DFT results

orthorhombic KNaSrCl4 (space group Imma) / r2SCAN+rVV10 / electron effective mass along b 0.45 m_e / a-axis electron effective mass 0.48 m_e / me* along c 0.58 m_e
tetragonal AgZnAsO4 (space group I-4) / DFT-r2SCAN / electron effective mass in the ab plane 0.36 m_e / me* along c 0.38 m_e
trigonal CrPoBr (space group P3m1) / r2SCAN+rVV10 / electron effective mass in the ab plane 1.0 m_e / me* along c 1.0 m_e
monoclinic Na2TlRhO4 (space group P2/m) / DFT-r2SCAN / effective mass of electrons at an angle of 8° to the crystallographic a axis 0.53 m_e / electron effective mass along b 0.62 m_e / electron effective mass at 8° from the normal to the ab plane 0.73 m_e
triclinic C7H16N2O4S (space group P-1) / r2SCAN+rVV10 / effective mass of conduction electrons along a direction inclined 23° to the reciprocal lattice vector a* 1.0 m_e / effective mass of electrons at an angle of 23° to the crystallographic b axis 2.0 m_e / me* at 4° from [1−11] 4.3 m_e
K4Li2TiGe4O13 (space group P4nc) / DFT-r2SCAN / electron effective mass in the ab plane 0.88 m_e / me* along c 0.59 m_e
monoclinic lutetium calcium oxyborate (space group Cm) / DFT-r2SCAN / electron effective mass at 7° from the c axis 0.44 m_e / electron effective mass along b 0.74 m_e / effective mass of conduction electrons along a direction inclined 7° to the reciprocal lattice vector a* 0.86 m_e
ZrAl2B28 (space group P1) / DFT-r2SCAN / me* at 11° from [10−1] 0.56 m_e / me* at 21° from [101] 1.6 m_e / effective mass of electrons at an angle of 13° to the crystallographic b axis 1.6 m_e
orthorhombic Rb5NbS4F2 (space group Amm2) / r2SCAN+rVV10 / me* along c 1.7 m_e / electron effective mass along b 3.0 m_e / a-axis electron effective mass 4.3 m_e
C20H23N3O7 (space group P1) / r2SCAN+rVV10 / effective mass of electrons at an angle of 21° to the crystallographic a axis 3.5 m_e / me* at 8° from [10−1] 4.5 m_e
monoclinic AgRhF5 (space group C2/c) / DFT-r2SCAN / effective mass of conduction electrons along a direction inclined 12° to the reciprocal lattice vector a* 1.6 m_e / electron effective mass along b 3.0 m_e / electron effective mass at 12° from the c axis 10 m_e
tetragonal ordered Hf0.75Zr0.25O2 (space group I-42m) / DFT-r2SCAN / electron effective mass in the ab plane 0.90 m_e / me* along c 3.4 m_e